DFT results

Ti6Si2BC [C2/m] | PBEsol | ΔHf: -0.7 eV/atom
Ag5SbTe4 [C2/m] | r2SCAN | ΔHf: 0.0 eV/atom
ReSnTeS2Se [Cm] | HSE06 (remark: doubtful: it includes the strain energy of another functional's geometry) | ΔHf: -0.2 eV/atom
Ir3InB [R-3m] | MACE-MPA-0 (machine-learned potential) | ΔHf: -0.1 eV/atom
MoCr3Al2C2 [P3m1] | PET-OMat-S (machine-learned potential) | ΔHf: -0.2 eV/atom
Ba4RhAg3 [R-3m] | LDA (remark: doubtful: it includes the strain energy of another functional's geometry) | ΔHf: -0.1 eV/atom
IrCo5 [P-62m] | PBEsol | ΔHf: 0.0 eV/atom
Sb2RuTiO6 [C2/m] | AM05 (remark: doubtful: it includes the strain energy of another functional's geometry) | ΔHf: -1.3 eV/atom
ZrNbGe [P4/nmm] | mBEEF | ΔHf: -0.8 eV/atom
Li9Mg2CdO3 [P-3m1] | r2SCAN | ΔHf: -0.8 eV/atom
USb2 [P4/nmm] | rMS-RPBEl (remark: doubtful: it includes the strain energy of another functional's geometry) | ΔHf: -0.2 eV/atom; vs observed: formation enthalpy = -176 kJ/mol (298 K)
ScTlS2O8 [P-3m1] | r2SCAN | ΔHf: -2.0 eV/atom
Ti4Mn3Pd [P4/mmm] | OFR2 (remark: doubtful: it includes the strain energy of another functional's geometry) | ΔHf: -0.4 eV/atom
Cs2InBiI6 [R3] | LDA (remark: doubtful) | ΔHf: -1.2 eV/atom
ordered Sr0.8Ca0.2S [I4/mmm] | LDA | ΔHf: -2.3 eV/atom
Na4CuP2 [R-3m] | r²SCAN+rVV10 (remark: doubtful: it includes the strain energy of another functional's geometry) | ΔHf: -0.4 eV/atom